Computed values

Mn2Zr3Se8 (C2/m); r²SCAN+rVV10; Mn-site V_zz 0.80 ×10²¹ V/m²; EFG asymmetry parameter η at the Mn site 0.03; Mn quadrupolar coupling constant C_Q (absolute value) 6.41 MHz; highest NQR transition frequency for Mn 1.92 MHz
V2WCr3 (Cmmm); r²SCAN; V-site V_zz 0.01 ×10²¹ V/m²; W-site V_zz -1.81 ×10²¹ V/m²; EFG asymmetry parameter η at the W site 0.28